First-principles data

When ZnGaAsS in R3m, #160 is calculated with DFT-HSE06, the HSE06 minimum same-k energy spacing from the lowest conduction band to the next near the conduction band minimum (up to 5 eV) is 0.58 eV.
We ran DFT-HSE06 on cubic CdS in F$\bar{4}$3m, #216 and found that its calculated smallest direct band-gap energy E$_{g}$,dir is 2.10 eV, its bandgap calculated with spin–orbit coupling (SOC) is 2.07 eV, its crystallographic density D$_{x}$ is 4.70 g/cm³ and its decomposition energy (negative if stable) is -429 meV atom⁻¹. In experiments on CdS (F-43m), the band gap is 2.4 eV (sphalerite) and the density is 4.82 g/cm³ (cubic).
We ran DFT-HSE06 on CsCl$_{2}$F in R3m, #160 (wavelength: 193) and found that its birefringence at 193 nm from the HSE06 band structure is 1.105.
We ran DFT-r2SCAN on Ti10Ta5C12 in P31m and found that its cell volume per atom is 11.3 Å³/atom.
We ran r²SCAN+U, quasi-harmonic to first order on LaTiSbO$_{6}$ in P6$_{3}$22, #182 and found that its average linear thermal expansion coefficient at 300 K (r2SCAN+U) is 4.5 ×10⁻⁶ K⁻¹, its mean linear thermal expansion coefficient from 300 to 1000 K calculated with r2SCAN+U is 5.7 ×10⁻⁶ K⁻¹, its mode-averaged Gruneisen parameter ⟨γ⟩ at T = 300 K calculated with r²SCAN+U is 0.83 and its isochoric thermal pressure coefficient γ$_{V}$ at 300 K from r2SCAN with a Hubbard U correction is 1.89 MPa/K.
When LaRh$_{3}$O$_{6}$ in Cmmm, #65 is calculated with DFT-r2SCAN, the cell volume per atom is 12.2 Å³/atom.
We ran r²SCAN+rVV10 on GeNb$_{2}$O$_{6}$ in C2/c, #15 and found that its crystallographic density D$_{x}$ is 5.23 g/cm³, its decomposition energy (negative if stable) is 25 meV atom⁻¹ and its cohesion energy is 6.40 eV atom⁻¹.
When SnGe3S4 in R3 is calculated with r²SCANh, the cell volume per atom is 24.3 Å³/atom.
We ran Boltzmann equation in r²SCAN on ordered K$_{0.5}$Na$_{2.5}$VOS$_{3}$ in P2$_{1}$/m, #11 (temperature: 300) and found that its mean relative spectral width of the phonon modes at 300 K from Boltzmann transport theory at the r²SCAN level is 8.57 %.
When Pd2Bi3 in I4/mmm is calculated with r²SCAN+rVV10, the cell volume per atom is 23.3 Å³/atom.
We ran DFT-r2SCAN on SrAl$_{2}$O(BO$_{3}$)$_{2}$ in R32, #155 and found that its calculated band gap E$_{g}$ is 5.27 eV.
We ran DFT-r2SCAN on Ba$_{3}$MgHf$_{6}$Ta$_{2}$O$_{21}$ in P6$_{3}$/mcm, #193 and found that its net magnetization is 0.00 μB per atom.